Ba₃O₅Ti (space group I4/mcm) by r2SCAN meta-GGA -> theoretical band gap 3.18 eV
HgTh6Te5 (space group P4/mmm) by r2SCAN+rVV10 -> theoretical band gap 0.00 eV
ordered Hg₀.₅Cd₀.₅S (space group I-42d) by HSE06 hybrid DFT -> theoretical band gap 1.25 eV
PbGe7O16 (space group Cmmm) by r2SCAN meta-GGA -> theoretical band gap 1.58 eV
Ge2SiAs4 (space group I-4) by HSE06 hybrid DFT -> theoretical band gap 0.42 eV
O₆Sc₂Sr₃ (space group I4/mmm) by evGW0 -> theoretical band gap 4.95 eV
hexagonal CW by HSE06 hybrid DFT -> theoretical band gap 0.00 eV [experiment: band gap 0 eV (a metal, no gap)]
LiN₂Pa (space group I4₁/amd) by HSE06 hybrid DFT -> theoretical band gap 2.94 eV
O₂Si (space group I-43m) by GW (G0W0@r2SCAN) -> theoretical band gap 9.85 eV [experiment: O2Si (quartz, P3121): band gap 9.0 eV (approximate)]
3C-CSi (space group F-43m) by r2SCAN meta-GGA -> theoretical band gap 1.71 eV [experiment: band gap 2.4 eV (3C, indirect, low temperature)]
tetragonal CuO₂Sr by HSE06 hybrid DFT -> theoretical band gap 2.16 eV [experiment: CuO2Sr (phase not stated): optical gap 1.8 eV (charge-transfer gap)]
BiGaGe₇O₁₈ (space group P-1) by HSE06 hybrid DFT -> theoretical band gap 2.44 eV